DFT results

tetragonal Ag₂AlBO₄ in I-4 by B3LYP (remark: without LO-TO splitting) => maximum zone-center phonon frequency (no LO-TO splitting) 903 cm^-1
monoclinic WMn₂P₁₂ in C2/c by r2SCAN (remark: without LO-TO splitting) => maximum zone-center phonon frequency (no LO-TO splitting) 532 cm^-1
Ti3Po2O10 in P-4m2 by HSE06 (remark: without LO-TO splitting) => maximum zone-center phonon frequency (no LO-TO splitting) 709 cm^-1
cubic Hf₃SnO₈ in P-43m by PBEsol (remark: without LO-TO splitting) => maximum zone-center phonon frequency (no LO-TO splitting) 709 cm^-1
rhombohedral Na₂SnGeI₃Br₃ in R3 by r2SCAN+rVV10 (remark: without LO-TO splitting) => maximum zone-center phonon frequency (no LO-TO splitting) 190 cm^-1
K6MnZrTiO4F8 in C2/m by PBEsol+U (remark: without LO-TO splitting) => maximum zone-center phonon frequency (no LO-TO splitting) 781 cm^-1
monoclinic WO₃ in P2/c by r2SCAN (remark: without LO-TO splitting) => maximum zone-center phonon frequency (no LO-TO splitting) 1075 cm^-1
tetragonal BeAl₂SiN₄ in I-4 by r2SCAN (remark: without LO-TO splitting) => maximum zone-center phonon frequency (no LO-TO splitting) 835 cm^-1
monoclinic ordered Sc₀.₁₂₅Ga₀.₈₇₅N in Cm by r2SCANh (remark: without LO-TO splitting) => maximum zone-center phonon frequency (no LO-TO splitting) 724 cm^-1
MgGa(CN2)2(OH) in Cc by r2SCANh (remark: without LO-TO splitting) => maximum zone-center phonon frequency (no LO-TO splitting) 3771 cm^-1
trigonal Li₂Ti₃Pd₂AuInAl₂ in P3m1 by B3LYP (remark: without LO-TO splitting) => maximum zone-center phonon frequency (no LO-TO splitting) 435 cm^-1
CsTaO3 in Pbcm by PBE0 (remark: without LO-TO splitting) => maximum zone-center phonon frequency (no LO-TO splitting) 960 cm^-1